First-principles data

[r²SCAN molecular dynamics] fluorinated monoclinic HfO2(-111), with 18.3 F per nm², recoil ejection of HfF from the surface, kick along the outward normal to the group HfF as a whole with ligands that it shared with its neighbours, which has 3 Hf-O, 3 Hf-F and 1 F-Hf bonds to the surface and whose Hf lies 2.23 Å below the highest atom, 1.31 nm² cell at 0 K, one trajectory after a recoil of 22.28 eV, the departing fragment being the kicked atoms with any ligands that hung on them, less any that have broken away: perpendicular kinetic energy of the ejecting fragment, t = 12.83 fs = 19.88 eV, perpendicular kinetic energy of the ejecting fragment, t = 23.14 fs = 17.54 eV, perpendicular kinetic energy of the ejecting fragment, t = 36.39 fs = 15.12 eV, perpendicular kinetic energy of the ejecting fragment, t = 50.23 fs = 12.84 eV, perpendicular kinetic energy of the ejecting fragment, t = 65.19 fs = 9.94 eV, perpendicular kinetic energy of the ejecting fragment, t = 82.41 fs = 6.58 eV
[r²SCAN molecular dynamics] Ru(0001), with a full layer of H in fcc hollows, recoil ejection of RuH from the surface, RuH with its shared ligands kicked outward normal to the surface, its Ru bonded to 9 surface Ru and 2 surface H atoms, its H atoms making 2 bonds to surface Ru, Ru 1.04 Å under the uppermost atom, 1.01 nm², 0 K, one run at 8.631 eV recoil, fragment being the kicked atoms carrying any ligands that held on, minus any that split away: perpendicular kinetic energy of the ejecting fragment, t = 13.99 fs = 7.43 eV, perpendicular kinetic energy of the ejecting fragment, t = 27.19 fs = 6.27 eV, perpendicular kinetic energy of the ejecting fragment, t = 42.59 fs = 5.17 eV, perpendicular kinetic energy of the ejecting fragment, t = 59.77 fs = 4.02 eV, perpendicular kinetic energy of the ejecting fragment, t = 79.57 fs = 2.57 eV, perpendicular kinetic energy of the ejecting fragment, t = 105.97 fs = 1.43 eV
[r²SCAN molecular dynamics] initially bare MgO(100), then modified (O replaced by 2 F: 8.5 per nm²), recoil ejection of MgF4 from the surface, kick along the outward normal to the group MgF4 as a whole with ligands that it shared with its neighbours, which has 1 Mg-O and 6 F-Mg bonds to the surface and whose Mg is outermost, 1.41 nm² cell at 0 K, one trajectory after a recoil of 11.25 eV, the departing fragment being the kicked atoms with any ligands that hung on them, less any that have broken away: perpendicular kinetic energy of the ejecting fragment, t = 191.76 fs = 0.38 eV
[r²SCAN molecular dynamics] reconstructed NH₂,NH-terminated amorphous Si₃N₄ after addition of HF at 3.4 per nm², recoil ejection of Si from the surface, kick along the outward normal to the Si atom and not to its ligands, which has 3 Si-N and 1 Si-F bonds to the surface or its ligands and lies 2.02 Å below the highest atom, 1.16 nm² cell at 0 K, one trajectory after a recoil of 19.0 eV, the departing fragment being the kicked atoms with any ligands that hung on them, less any that have broken away (remark: a learned potential made the glass): perpendicular kinetic energy of the ejecting fragment, t = 112.81 fs = 1.17 eV, perpendicular kinetic energy of the ejecting fragment, t = 135.27 fs = 1.13 eV